First-principles data

Measurements on bulk NbC (NaCl type, Fm-3m) find a band gap of 0 eV (a metal, no gap). With GGA-PBEsol, we obtain for rocksalt NbC(001) (17.9 Å thick film) a calculated Eg of 0.0 eV. Calculations on Hf2GeSiO8 (space group I-4) with B3LYP yield a calculated Eg of 6.7 eV. When ZrO2 (P42/nmc) is measured, the band gap is 5.8 eV (tetragonal). With HSE06@PBE, we obtain for ZrO2 (space group P42/nmc) a calculated Eg of 6.1 eV. Calculations on ordered RbO3I0.5Br0.5 (space group R3m) with GGA-PBEsol yield a calculated Eg of 3.2 eV. Calculations on Zn4Hg4S4Te3Se (space group P3m1) with GGA-PBE yield a calculated Eg of 0.0 eV. Calculations on Zn2SSe (space group P-4m2) with PBE0 yield a calculated Eg of 3.3 eV. With GGA-PBE, we obtain for RuNbO4 (space group F222) a calculated Eg of 0.0 eV. Calculations on a sheet of Hf3ZrS8 (space group P-3m1) (2 layers) with DFT-LDA yield a calculated Eg of 0.9 eV. Calculations on ordered W0.5Mo0.5Se0.5S1.5 (space group P3m1) with HSE06@PBE yield a calculated Eg of 1.3 eV. With r2SCAN meta-GGA, we obtain for MoPt2-type VPt2 a calculated Eg of 0.0 eV. Calculations on the (11-20) surface of Ge5SSe2Te2 (space group R3m) (8.0 Å film) with WC yield a calculated Eg of 0.6 eV. With HSE06 hybrid DFT, we obtain for ordered Si0.5Ge1.5As2O (space group P1) a calculated Eg of 1.1 eV.